First-principles data

C5H4O3 (space group P21/c), at 6 GPa
functional: rVV10
hole effective mass m<sub>h</sub>* harmonically averaged over directions: 3.378 m₀

MgCd<sub>5</sub>S<sub>3</sub>Te<sub>3</sub> (space group P3m1, trigonal)
functional: r2SCAN meta-GGA
calculated E<sub>g</sub>^dir: 0.526 eV

NiGeO<sub>3</sub> (space group Cmcm, orthorhombic)
functional: DFT (PBEsol)
formation energy from the elements: -1.14 eV atom⁻¹

calcium palladium oxide CaPd<sub>4</sub>O<sub>8</sub> (space group R-3m, rhombohedral)
functional: HSE06 hybrid DFT
calculated band gap: 0.00 eV

lanthanum indium nitride La<sub>3</sub>InN<sub>2</sub> (space group P6<sub>3</sub>/mmc, hexagonal), fixed Y<sub>3</sub>InN<sub>2</sub> cell
functional: r2SCAN meta-GGA
density of states within about 0.4 eV of the Fermi energy: 0.611 states/eV per atom

HgCd<sub>6</sub>S<sub>3</sub>Se<sub>4</sub> (space group R3m, rhombohedral)
functional: vdW-DF
remark: doubtful
density of states within about 0.4 eV of the Fermi energy: 0.292 states/eV per atom

LiNbS2 (space group P-6m2)
functional: MS2
formation energy from the elements: -1.40 eV atom⁻¹

InBi<sub>2</sub> intermetallic (space group P6/mmm, hexagonal), uniaxial strain ∥ [1-100]: -0.8%
functional: SCAN
remark: doubtful
⟨v<sub>F</sub>⟩: 10.61 10⁵ m/s

zinc tin lead arsenide Zn<sub>2</sub>SnPbAs<sub>4</sub> (space group Ama2, orthorhombic), fixed Zn<sub>2</sub>SnGeAs<sub>4</sub> cell
functional: HSE06 hybrid DFT
calculated band gap: 0.00 eV

Y<sub>2</sub>CoIr<sub>2</sub>Rh intermetallic (space group C2/m, monoclinic)
functional: HSE06 hybrid DFT
formation energy from the elements: -0.60 eV atom⁻¹

U2NBiSe2 (space group P-4m2)
functional: PBEsol+SOC
density of states within about 0.2 eV of the Fermi energy: 1.607 states/eV per atom
maximum local spin moment: 1.795 Bohr magnetons
largest orbital moment magnitude on any atom: 2.311 Bohr magnetons

AlMo<sub>5</sub> intermetallic (space group Cmmm, orthorhombic), +1.5% isotropic strain within the (010) plane
functional: HSE06 hybrid DFT
calculated band gap: 0.00 eV